Compound	Symmetry	Functional	Cell volume per atom [Å³/atom]
Tl3La2PuTe6	C2/m	r2SCAN+rVV10	37
CuMnSnSe$_4$	Imma, no. 74	DFT (r2SCAN)	22
Sc8CoAg2	C2/m	DFT (r2SCAN)	21
C$_{11}$H$_6$Fe$_3$N$_2$O$_8$S$_2$	P$\bar{1}$, no. 2	r2SCAN+rVV10	13